Q: What does PBEsol give for monoclinic BiGaTe3 (C2/m, no. 12)?
A: The computed band gap Eg is 0.00 eV.

Task: estimate the PBEsol result for Sn-site In (InSn) (site 3 of 5) in monoclinic Sn5Ge4Si (Cm, no. 8) (1 out of 15).
Answer: density of states within about 0.4 eV of the Fermi energy 0.116 states/eV per atom

Task: estimate the SevenNet-l3i5+D3(BJ) (machine-learned potential) result for the (110) surface of AlN (F-43m) (6.2 Å film).
Answer: γ_surf 2.69 J/m²

Q: What does PET-OMat-S (machine-learned potential) give for monoclinic Ta4CN (P21/m, no. 11)?
A: The modulus of rigidity (Hill average) is 105.3 GPa, the Hill-averaged Young's modulus is 276.9 GPa, the max. Γ phonon freq. (computed cell) is 657.4 1/cm, the Voigt-Reuss-Hill Poisson ratio ν_VRH is 0.314, the polycrystalline longitudinal sound velocity is 5.069 km s⁻¹ and the polycrystalline transverse sound velocity is 2.640 km s⁻¹.